Simulation summary

Cr2CoB2 [P4/mbm], neutral missing Co atom, relative to the pure elements, supercell of 40 atoms by r²SCAN+rVV10 -> E_f 2.02 eV
Si2GeSn [I212121], neutral Ge vacancy, 32-atom cell, from the pure elements by DFT (PBEsol) (remark: doubtful) -> E_f 2.09 eV